DFT results

- rhombohedral HfSn2S6 in R-3: r²SCAN (remark: doubtful: it includes the strain energy of another functional's geometry) formation energy -0.9 eV per atom
- hexagonal NbNi5 in P-62m: GGA-PBEsol formation energy -0.2 eV per atom
- tetragonal CoCu2SiSe4 in I-42m: BEEF-vdW (remark: not the ground state) formation energy -0.2 eV per atom
- trigonal Ge2S2SeTe in P3m1: r2SCAN+rVV10 formation energy -0.2 eV per atom
- rhombohedral TiTaMo2O6 in R3: r²SCAN formation energy -2.2 eV per atom
- orthorhombic SnTi2O in Cmmm: RPA@r2SCAN formation energy -1.2 eV per atom
- YZrIr2Al in I-4m2: HSE06 formation energy -1.0 eV per atom
- tetragonal B4P2AsSb in P-4m2: r²SCAN formation energy -0.1 eV per atom
- monoclinic Mo2SnPbO8 in P2_1: HSE06 formation energy -1.8 eV per atom
- rhombohedral In4Se3 in R-3m: r2SCAN+SOC formation energy -0.5 eV per atom
- NbMoCo6 in P4/mmm: LDA (remark: doubtful: it includes the strain energy of another functional's geometry) formation energy -0.1 eV per atom
- cubic Cu3TaS4 in P-43m: SevenNet-l3i5 (machine-learned potential) formation energy -0.5 eV per atom